O vacancy with added 2 H near the interface of SiO2 on Si0.75Ge0.25(110) strained to Si, 0.3 Å into the a-SiO2 from interface 1
functional: HSE06
remark: one site in one model; this method missed its lab check
isotropic Si-29 hyperfine coupling of the atom with the most spin (charge state -1): -289.3 MHz

silicon monovacancy near the interface of Si2N2O with the (001) face of silicon, depth 3.5 Å in Si (interface 1), site coordinated by 4 Si
functional: HSE06
remark: one site in one model; this method missed its lab check
isotropic Si-29 hyperfine coupling of the atom with the most spin (charge state -3): -492.5 MHz

O vacancy near the interface in Hf0.5Zr0.5O2/SiO2/Si(001), 0.9 Å into a-SiO2 from interface 2 (first SiO2-Hf0.5Zr0.5O2 interface), site bonded to 1 Si and 1 Zr
functional: HSE06
remark: one site in one model; this method missed its lab check
isotropic Si-29 hyperfine coupling of the atom with the most spin (charge state +1): -893.6 MHz

interstitial H near the interface of Si3N4 on Si(111), 0.3 Å into the Si from interface 1, bonded to 1 N at charge +1, bonded to 1 Si at charge -1
functional: HSE06
remark: one site in one model; this method missed its lab check
isotropic Si-29 hyperfine coupling of the atom with the most spin (charge state 0): -99.9 MHz